Simulation summary

Compound & Symmetry & Case & Method & Energy relative to the unstrained cell [meV/atom] & Mean in-plane stress, positive in tension [GPa] \\
\hline
Al2 In1 N3 & Cm, #8 & (100)-plane biaxial strain: -0.8% & PET-OMat-S+D3(BJ) (machine-learned potential) & 1.482 & -2.541 \\
wurtzite zinc monoxide & P6₃mc, #186 & (0001)-plane biaxial strain: -0.8% & SevenNet-l3i5+D3(BJ) (machine-learned potential) & 0.995 & -1.651 \\